Calculated properties

Sn3Ge3N8 in P-6, +2% biaxial strain in the (0001) plane by HSE06@PBE => computed band gap E$_g$ 1.41 eV
Ga3N2P in P3m1, +2.4% biaxial strain in the (0001) plane, other dimensions held by DFT (PBEsol) => computed band gap E$_g$ 0.00 eV
orthorhombic ordered Ga$_{0.25}$Sc$_{0.75}$N in Pmmm, No. 47 by HSE06 hybrid DFT => computed band gap E$_g$ 1.57 eV
monoclinic ordered Sn$_{0.5}$Si$_{0.5}$O$_2$ in P2$_1$/c, No. 14, at 4 GPa by HSE06@PBE => computed band gap E$_g$ 4.17 eV